formula; symmetry; theory; DMFT-calculated visible light transmission (VLT) through a 10 nm metal layer [%]; paramagnetic gap from the DMFT optics calculation [eV]; optical spectral weight ratio SW_DMFT/SW_band (0.5 eV cutoff) [%]; absorption coefficient at a wavelength of 5000 nm from dynamical mean-field theory [per μm]; DMFT-calculated reflectivity R at λ = 5000 nm [%]; solar absorptance α_s of a planar surface (DMFT) [%]
monoclinic FeAl2Si2; #12; r²SCAN+DMFT at 600 K with a fixed double counting; 15; 0.0; 91; 31.7; 88; 45
orthorhombic Fe2Pt3; #43; r²SCAN+DMFT at 600 K with a fixed double counting; 17; 0.0; 61; 31.0; 85; 31
tetragonal LiMgMn2GeAs; #129; r²SCAN+DMFT at 600 K with no U on the anions and a fixed double counting; 37; 0.0; 63; 13.3; 68; 56
rhombohedral CuFe4AlS8; #160; r²SCAN+DMFT at 600 K with no U on the anions and a fixed double counting; 40; 0.0; 86; 20.8; 79; 56
Mn5Fe3Si16; Cm; r²SCAN+DMFT at 600 K with a fixed double counting; 23; 0.0; 62; 13.6; 69; 54
Co6AlGe; P4/mmm; r²SCAN+DMFT at 600 K with a fixed double counting; 27; 0.0; 82; 25.7; 83; 40
Fe9Ga2Ge3Te8; P-6m2; r²SCAN+DMFT at 600 K with no U on the anions and a fixed double counting; 41; 0.0; 69; 16.3; 71; 58
orthorhombic Mn3Co4Ge6; #35; r²SCAN+DMFT at 600 K with a fixed double counting; 24; 0.0; 115; 25.0; 79; 45
tetragonal Hf2Co2SnSb; #122; r²SCAN+DMFT at 600 K with no U on the anions and a fixed double counting; 23; 0.0; 87; 26.2; 89; 58
Fe2Al2SiTe2; R-3m; r²SCAN+DMFT at 600 K with no U on the anions and a fixed double counting; 56; 0.0; 66; 20.6; 75; 66